DFT (r2SCAN) run on WIr, slab model of the (110) surface, ~8 Å thick finished: work function = 4.53 eV
DFT (r2SCAN) run on Mg₂PdSn₂, slab model of the (101) surface, slab thickness of about 9 Å, indexed in the ordered cell, Mg atoms nearest the surface replaced with Zn finished: work function = 4.10 eV
DFT (r2SCAN) run on CoMoAs2 (P63/mmc), (10-10) surface, 8.9 Å film finished: work function = 4.85 eV
DFT (r2SCAN) run on Nb₈Ni (I4/mmm), (100) slab, d_slab = 14.3 Å finished: work function = 3.62 eV
vdW-DF-C09 run on AuSnBi (F4̄3m), (110) slab, d_slab = 9.7 Å (remark: doubtful: the k-mesh, or the interpolation on it, may be too coarse) finished: work function = 4.24 eV
hybrid DFT (HSE06) run on TaCu₂Al (P4mm), (110) slab, d_slab = 9.9 Å finished: work function = 4.31 eV
hybrid DFT (HSE06) run on LaTiAlGe₂ (I4̄m2), (100) slab, d_slab = 8.1 Å (remark: doubtful: this k-mesh is coarse for a metal) finished: work function = 3.76 eV
hybrid DFT (HSE06) run on Pt₄Cu₃ (I4/mmm), (100) slab, d_slab = 5.4 Å finished: work function = 5.29 eV
HISS run on Ti5PtZn2 (I4/mmm), (100) surface, 9.5 Å film finished: work function = 4.10 eV
N12 run on Y5Ir4In (P4/mmm), (110) surface, 4.7 Å film finished: work function = 2.90 eV
HSEsol run on YNi₂Sb₂, slab model of the (100) surface, around 9 Å in thickness, indices relative to the ordered structure's axes finished: work function = 4.33 eV
N12 run on Ir₅Pt (P4/mmm), (110) slab, d_slab = 5.8 Å finished: work function = 5.15 eV
DFT (PBEsol) run on Sc₄RhInGa₂ (R3̄m), (112̄0) slab, d_slab = 11.8 Å finished: work function = 3.89 eV
DFT (PBEsol) run on ZrCoGe (Pnma), (001) slab, d_slab = 10.7 Å finished: work function = 3.57 eV
DFT (PBEsol) run on HfCuGe₂ (P4/nmm), (100) slab, d_slab = 7.5 Å finished: work function = 4.46 eV
hybrid DFT (HSE06) run on TaP (I4₁md), (100) slab, d_slab = 6.6 Å finished: work function = 4.93 eV
DFT (r2SCAN) run on lacunar spinel V4GeSe8 (F-43m), (001) surface, 5.0 Å film (remark: doubtful) finished: work function = 4.77 eV
optB86b-vdW+SOC run on Co₄PtAl₅ (P4/mmm), (110) slab, d_slab = 4.0 Å finished: work function = 4.83 eV
DFT (PBEsol) run on K₂VCl₃F (Immm), (010) slab, d_slab = 7.3 Å (remark: not the ground state) finished: work function = 2.77 eV
DFT (PBEsol) run on Hf₂NbWC₄ (C2/m), (010) slab, d_slab = 4.7 Å finished: work function = 3.94 eV
HISS run on MoSi₂ (Pnma), (001) slab, d_slab = 12.5 Å finished: work function = 3.73 eV [experiment: MoSi2 (I4/mmm): work function = 4.73 eV]
DFT (LDA) run on LaCuIn₂, slab model of the (001) surface, around 11 Å in thickness, indices relative to the ordered structure's axes finished: work function = 4.19 eV
DFT (LDA) run on Cu₃Sn, slab model of the (111) surface, ca. 9 Å thick, outermost tin exchanged for indium (remark: doubtful) finished: work function = 4.69 eV
DFT (LDA) run on Sc₂NiAl, slab model of the (110) surface, ca. 9 Å thick, outermost aluminum exchanged for gallium finished: work function = 3.30 eV
vdW-DF-C09 run on IrIn₃ (Pnma), (110) slab, d_slab = 11.1 Å finished: work function = 4.15 eV
DFT (LDA) run on CaYAgAl (F4̄3m), (110) slab, d_slab = 12.8 Å finished: work function = 3.58 eV
DFT (PBEsol) run on La₃IrPd₂Sn₃ (P6̄2m), (101̄0) slab, d_slab = 19.6 Å finished: work function = 2.75 eV
DFT (PBEsol) run on MnFe₂Ni (R3̄m), (112̄0) slab, d_slab = 4.9 Å (remark: doubtful) finished: work function = 4.27 eV
HISS run on Zr₂TiN₂ (C2/m), (010) slab, d_slab = 6.9 Å finished: work function = 3.34 eV
DFT (PBEsol) run on ZrTi₅C₆ (C2/m), (010) slab, d_slab = 4.6 Å finished: work function = 4.13 eV
DFT (PBEsol) run on IrRhZnAl (F-43m), (110) surface, 4.2 Å film finished: work function = 4.94 eV
DFT (PBEsol) run on Ti₅Ir₆Zn (Immm), (001) slab, d_slab = 18.5 Å finished: work function = 4.63 eV